DFT results

Within HSE06-D3(BJ)//r2SCAN+rVV10, the reaction Ga* + 3 F* + Hhfac(g) → Ga vacancy + GaF2(hfac)(g) + HF(g) at a top Ga atom (originally bonded to 6 F) on six-coordinated surface site of GaF3(01-12) (2.01 nm² cell) (remark: r2SCAN+rVV10 missed its lab check on which materials etch) is found to have an overall reaction energy per atom removed of 3.29 eV.

The reaction In* + 3 F* + CH4(g) → In vacancy + InF2(CH3)(g) + HF(g) at a top In atom (originally bonded to 6 F) on InF3(01-12) (1.17 nm² cell) was studied in RPBE//r2SCAN+rVV10 (remark: r2SCAN+rVV10 missed its lab check on which materials etch), where its overall reaction energy per atom removed equals 3.73 eV.

The reaction In* + 3 F* + Sn(acac)2(g) → In vacancy + InF2(acac)(g) + SnF(acac)(g) at a top In atom (originally bonded to 3 O and 3 F) on fluorinated bixbyite In2O3(111), with 3.4 F per nm² (1.78 nm² cell) was studied in r2SCAN+rVV10 (remark: this method missed its lab check on which materials etch), where its overall reaction energy per atom removed equals 5.47 eV.

The reaction Cu* + 2 Cl* + 2 CH3CN(g) → Cu vacancy + CuCl2(CH3CN)2(g) at a top Cu atom (originally bonded to 4 Cl) on CuCl2(001) facet (1.67 nm² cell) was studied in r2SCAN+rVV10 (remark: not checked against measurements; a lower magnetic state may exist), where its overall reaction energy per atom removed equals 2.11 eV.